r2SCAN gives a (10$\bar{1}$0)-oriented SrAu$_{2}$In surface [P6$_{3}$/mmc] (8.3 Å thick film) an average nearest-neighbor distance of 2.921 Å, a film thickness (nucleus to nucleus) of 6.399 Å and a shortest interatomic contact of 2.769 Å. r2SCAN predicts that a (110)-oriented Ta$_{2}$NbRu surface [Fm$\bar{3}$m] (13.5 Å thick film) has an average nearest-neighbor distance of 2.713 Å, a film thickness (nucleus to nucleus) of 11.59 Å and a shortest interatomic contact of 2.649 Å. r2SCAN gives a (101)-oriented TiW$_{4}$ surface [I4/m] (8.6 Å thick film) an average nearest-neighbor distance of 2.605 Å, a film thickness (nucleus to nucleus) of 7.657 Å and a shortest interatomic contact of 2.536 Å. r2SCAN predicts that a (100)-oriented Y$_{3}$CBi surface [P4/mbm] (10.3 Å thick film) has an average nearest-neighbor distance of 2.556 Å, a film thickness (nucleus to nucleus) of 9.800 Å and a shortest interatomic contact of 2.244 Å. r2SCAN predicts that a (100)-oriented ScAu$_{3}$ surface [Pmmn] (4.8 Å thick film) has an average nearest-neighbor distance of 2.788 Å, a film thickness (nucleus to nucleus) of 3.045 Å and a shortest interatomic contact of 2.739 Å. r2SCAN gives a (10$\bar{1}$1)-oriented Pd$_{2}$Ni$_{3}$ surface [R$\bar{3}$m] (4.5 Å thick film) an average nearest-neighbor distance of 2.417 Å, a film thickness (nucleus to nucleus) of 3.421 Å and a shortest interatomic contact of 2.367 Å. r2SCAN gives the (110) surface of Sc5AuCu4 [P4/mmm] (9.2 Å film) an average nearest-neighbor distance of 2.659 Å, a film thickness (nucleus to nucleus) of 7.217 Å and a shortest interatomic contact of 2.620 Å. r2SCAN gives a (11$\bar{2}$0)-oriented Al$_{2}$BP$_{2}$As surface [P3m1] (3.7 Å thick film) an average nearest-neighbor distance of 2.106 Å, a film thickness (nucleus to nucleus) of 2.393 Å and a shortest interatomic contact of 1.916 Å. r2SCAN gives a (100)-oriented TaNbNi surface [Fddd] (3.8 Å thick film) an average nearest-neighbor distance of 2.499 Å, a film thickness (nucleus to nucleus) of 2.442 Å and a shortest interatomic contact of 2.416 Å. r2SCAN predicts that a (10$\bar{1}$1)-oriented Ni$_{2}$AuSn$_{2}$Sb$_{2}$ surface [R$\bar{3}$m] (11.0 Å thick film) has an average nearest-neighbor distance of 2.620 Å, a film thickness (nucleus to nucleus) of 9.810 Å and a shortest interatomic contact of 2.530 Å. r2SCAN gives a (100)-oriented LaNiGeN surface [P4/nmm] (3.8 Å thick film) an average nearest-neighbor distance of 2.136 Å, a film thickness (nucleus to nucleus) of 2.356 Å and a shortest interatomic contact of 1.974 Å. r2SCAN gives the (001) surface of rutile HfO2 [P42/mnm] (8.0 Å film) an average nearest-neighbor distance of 1.989 Å, a film thickness (nucleus to nucleus) of 6.368 Å and a shortest interatomic contact of 1.938 Å.